[DFT (r2SCAN)] SrTiSi2O7 (Cmcm, #63), -0.75% uniaxial strain along [001]: longest O bond length in the first coordination shell = 1.665 angstrom, strain averaged over the two transverse directions = 0.176 %